DFT results

Compound; Space group; System; Functional; Result
tetragonal CaCu₂P₂; I4/mmm; on the lattice of CaPd2P2; DFT (PBEsol); density of states N(E) averaged over approximately E_F ± 0.2 eV 0.271 states/eV per atom
monoclinic InVTe₄; P2/m; +1.5% biaxial strain in the (001) plane; PBE+D3(BJ); "density of states N(E) averaged over approximately E_F ± 0.2 eV 0.757 states/eV per atom; spin polarisation in the vicinity of the Fermi level 16.90 %; maximum spin magnetic moment on a single atom 0.995 μ_B; E_strain 1.899 meV atom⁻¹; mean in-plane stress σ_∥ (positive = tensile) 0.794 GPa"
CuPbP2; I-42d; -; r2SCAN meta-GGA; density of states N(E) averaged over approximately E_F ± 0.2 eV 0.502 states/eV per atom
rhombohedral CuSbSe₂; R3m; -; DFT (PBE); "density of states N(E) averaged over approximately E_F ± 0.2 eV 0.394 states/eV per atom; mean magnitude of the group velocity on the Fermi surface 3.312 10⁵ m/s"
monoclinic ordered ZrNiGe₁.₅Si₀.₅; Pm; +1.8% shear strain between [100] and [010]; PW91; density of states N(E) averaged over approximately E_F ± 0.2 eV 0.310 states/eV per atom
TaSiC2; R3m; -; DFT (PBEsol); "density of states N(E) averaged over approximately E_F ± 0.2 eV 0.385 states/eV per atom; mean magnitude of the group velocity on the Fermi surface 3.719 10⁵ m/s"
HfZrN2; P-6m2; -; DFT (PBE); "density of states N(E) averaged over approximately E_F ± 0.2 eV 0.269 states/eV per atom; mean magnitude of the group velocity on the Fermi surface 4.644 10⁵ m/s"
tetragonal Mg₃Cu₂O₅; I4/mmm; -; DFT (PBE); "density of states N(E) averaged over approximately E_F ± 0.2 eV 0.282 states/eV per atom; arithmetic mean of the Voigt and Reuss shear moduli 89.22 GPa; E_VRH 224.0 GPa; single-crystal elastic constant C11 282.6 GPa; single-crystal elastic constant C12 70.37 GPa; single-crystal elastic constant C13 101.0 GPa"
CaCdPb; P-62m; -; LAK; density of states N(E) averaged over approximately E_F ± 0.2 eV 0.145 states/eV per atom
KSn2PCl6; P4/mmm; -; WC; density of states N(E) averaged over approximately E_F ± 0.2 eV 1.365 states/eV per atom
monoclinic PtCoNi₂Si₄; Pm; +1.6% uniaxial strain along [010], other dimensions held; DFT (PBEsol); "density of states N(E) averaged over approximately E_F ± 0.2 eV 0.287 states/eV per atom; E_strain 2.248 meV atom⁻¹; applied uniaxial stress (σ > 0 for tension) 3.822 GPa"
hexagonal HfN; P6₃/mmc; started as P63/mmc; r2SCAN meta-GGA; density of states N(E) averaged over approximately E_F ± 0.2 eV 0.252 states/eV per atom